First-principles data

r2SCAN ΔSCF on r2SCAN+rVV10 geometries predicts that an N atom (in NO2; bonded to 2 O) of reacted HNO3 (split into NO2 (on Cu) and OH (on Cu)) on clean Cu(111) surface (θ = 1.14 nm⁻²) (remark: not checked against measurements; other products may be lower) has a work-function-corrected N 1s binding energy shift vs. N with 3 bonded O neighbours in HNO3 vapour (Φ of the adsorbate-free surface added) of -8.97 eV, a N 1s binding-energy shift excluding final-state relaxation, with the pre-adsorption surface work function added (reference: N bonded to 3 O in gas-phase HNO3) of -3.94 eV and a final-state (FS) term of the N 1s CLS (ref. N bound to 3 O in HNO3 gas, adsorbate-free surface WF added) of -5.03 eV.
r2SCAN ΔSCF on r2SCAN+rVV10 geometries predicts that an N atom (bonded to 2 C and Zr; one of 3 alike) of intact adsorbed Zr(NMe2)4 on F-terminated α-cristobalite SiO2(101) (4.9 F/nm²) (θ = 0.61 nm⁻²) (remark: not checked against measurements; at best metastable, as a reacted form is lower) has a N 1s core-level shift relative to N bonded to 2 C and Zr in gas-phase Zr(NMe2)4 of 0.69 eV, an initial-state component of the N 1s chemical shift with respect to nitrogen bonded to 2 C and one Zr in gaseous tetrakis(dimethylamino)zirconium of 1.24 eV and a final-state component of the N 1s XPS shift relative to N with 2 C and Zr neighbors in gaseous tetrakis(dimethylamido)zirconium of -0.55 eV.
PBEsol ΔSCF on HSE06 geometries gives an N atom (bonded to 3 Ga at 1.86 to 2.02 Å and 1 Al at 1.91 Å; 3.2 Å from the defect's centre; 1.7 Å into the Al0.25Ga0.75N from the interface at the N face (000-1) of GaN) at an N vacancy (charge +3; 1.6 Å into the Al0.25Ga0.75N from the interface at the N face (000-1) of GaN) in a stack of pseudomorphic Al0.25Ga0.75N on GaN(0001) (remark: atoms' shifts narrowly missed their lab check; one small model of the interface; the alloy is an ordered stand-in; includes this model's interface dipole) a ΔBE(N 1s) vs. the interior average of defect-free GaN of 1.02 eV, an initial-state contribution to the N 1s core-level shift relative to the mean line position inside defect-free GaN of 1.04 eV and a screening part of ΔBE(N 1s) vs. avg. BE inside defect-free GaN of -0.02 eV.
r2SCAN ΔSCF on HSE06 geometries gives an N atom (bonded to 2 H at 1.03 to 1.04 Å and 2 Si at 1.82 to 1.83 Å; bonded to the added H; 3.0 Å into the amorphous Si3N4 from the interface) at interstitial H (charge +1; 3.3 Å into the amorphous Si3N4 from the interface) in a stack of Si3N4 on (111) silicon (remark: atoms' shifts narrowly missed their lab check; one small model of the interface) a N 1s core-level shift relative to the same atom in the defect-free structure of 3.11 eV.